Calculated properties

zinc-blende GaAs, niobium on the gallium site, defect charge +1, spin magnetic moment 1 μ_B by r2SCAN → Nb–As interatomic distance (4 closest As neighbours) 2.51 Å